Calculated properties

Calculations on La4Sn2O in I4/mmm with r2SCAN+rVV10 yield a bulk modulus of 65 GPa.
Calculations on CrO2 in Pnma with r2SCAN yield an energy of formation of -2.11 eV per atom. Experiment gives CrO2 (P42/mnm) a formation enthalpy of -598 kJ/mol, or -2.066 eV/atom (298 K).
With r2SCAN, we obtain for Zr4Cu2N in Fd-3m a shear modulus of 64 GPa and a Young's modulus of 168 GPa.
With r2SCAN, we obtain for the (111) surface of Ta in Im-3m a work function of 3.89 eV. Experiment gives it a work function of 4 eV (single crystal, (111) face, linear temperature fit extrapolated to 0 K, thermionic emission).
With r2SCAN+rVV10, we obtain for Sc₂TaN₃ in No. 62 a volume of 10.8 Å³ per atom.
With r2SCAN, we obtain for the (123) face of thallium tetracyanoborate in No. 88 a surface energy of 0.13 J/m².
With r2SCAN+rVV10, we obtain for the (111) face of Sc₆Mg₂C in No. 225 a surface energy of 1.26 J/m².
With r2SCAN+rVV10, we obtain for the (11-20) surface of Sb2AsTe in R-3m a surface energy of 0.29 J/m².